DFT results

Calculations on TiVO₄ (I4₁md) (+2.25% biaxial strain parallel to (001)) with PBEsol yield a lattice constant a of 6.589 Å, a lattice constant c of 5.712 Å, a density of 4.362 g/cm³, a mean distance to the nearest neighbour of 1.860 Å, a shortest distance from O to its first shell of neighbours of 1.847 Å and a longest distance from O to its first shell of neighbours of 2.047 Å. With HSE06@PBE, we obtain for LaH₂F (P6/mmm) (ε_[112̄0] = -2%, uniaxial) a theoretical band gap of 3.1 eV. With PBEsol, we obtain for LiYAgP₂ (Pmmm) a volume of 17 Å³/atom. With r2SCAN, we obtain for strontium zirconate (SrZrO₃) (Imma) (remark: doubtful: it includes the strain energy of another functional's geometry) an energy relative to the Pnma structure of 4.58 meV/atom. Calculations on MoSbBr (P6̄m2) with rev-vdW-DF2 yield a volume of 22 Å³/atom. Calculations on ZrCo₄Al₈ (I4/mmm) with PBEsol yield a density of states within about 0.4 eV of the Fermi level of 0.654 states/eV per atom. Calculations on Co₂Pt₂TiGe (P6̄m2) with PBE (remark: doubtful: it includes the strain energy of another functional's geometry) yield an energy of formation of -0.3 eV/atom. With PBEsol, we obtain for HfTiO4 (I-4m2) (at 10 GPa) a lattice constant a of 3.844 Å, a lattice constant c of 9.713 Å, a density of 6.721 g/cm³, a mean distance to the nearest neighbour of 1.948 Å, a shortest distance from Hf to its first shell of neighbours of 1.984 Å and a longest distance from Hf to its first shell of neighbours of 2.109 Å. Measurements on HfTiO4 (Pbcn) at ambient pressure find a density of 7.21 g/cm³. With PBEsol, we obtain for ordered Na₀.₅Li₀.₅TaO₃ (R3) a theoretical band gap of 3.3 eV. With HSE06@PBE, we obtain for rock salt zinc oxide a theoretical band gap of 2.4 eV. Experimentally, ZnO (hexagonal) has a band gap of 3.2 eV (300 K, direct). With PBEsol, we obtain for BaSr₂Ru₃O₉ (P4/mmm) a lattice constant a of 3.931 Å, a lattice constant c of 11.83 Å, a density of 6.903 g/cm³, a mean distance to the nearest neighbour of 2.122 Å, a shortest distance from Sr to its first shell of neighbours of 2.739 Å and a longest distance from Sr to its first shell of neighbours of 2.780 Å. Calculations on MgZn₂Se₃ (Imm2) with LDA yield a static permittivity of 9. Calculations on bismuth telluride (Bi₂Te₃) (R3̄m) (-0.75% biaxial strain parallel to (0001)) with MS2 yield a theoretical smallest direct gap of 0.299 eV. Experiment gives unstrained Bi2Te3 (R-3m) a smallest direct gap of 0.18 eV. With SevenNet-0 (machine-learned potential), we obtain for Ti₃Ir₃GeSi₂ (P6̄) an elastic constant C44 of 36.82 GPa. Calculations on W₂MoS₆ (P3m1) (-3% biaxial strain parallel to (0001)) with LDA yield a theoretical band gap of 0.9 eV. With HSE06@PBE, we obtain for cesium lead iodide (CsPbI₃) (Pm3̄m) (in the CsPbBr₃ lattice) a theoretical band gap of 0.6 eV. With LDA, we obtain for B₂NP (P6̄m2) (external pressure of 2 GPa) a volume of 12 Å³/atom. With PBEsol, we obtain for Ti₃SiC₄ (P4̄3m) (in the Sn₃SiC₄ lattice) a mean electron mass of 0.59 m_e. Calculations on GST (Ge₂Sb₂Te₅) (Cm) (+3.6% biaxial strain parallel to (100)) with r2SCAN yield a mean in-plane stress, positive in tension of 1.891 GPa. With GFN1-xTB (tight binding), we obtain for ordered Si₀.₅Sn₀.₅ (Fm3̄m) a volume of 20 Å³/atom. With PBE+D3(BJ), we obtain for ordered In₀.₂₅Ga₀.₇₅Te₀.₂₅Se₀.₇₅ (P3m1) (shear strain of +2.4% between the [11̄00] and [112̄0] directions) a theoretical band gap of 0.2 eV. With LDA, we obtain for Ti4VCrC4 (C2/m) (-1.2% biaxial strain in the (001) plane) a volume of 10 Å³/atom. With rSCAN, we obtain for Al₂B₂N₃P (Pmm2) a density of states within about 0.2 eV of the Fermi level of 0.153 states/eV per atom. With PBE, we obtain for PrNi₂Sb₂ (I4/mmm) (external pressure of 1.5 GPa) (remark: not the ground state) a volume of 20 Å³/atom.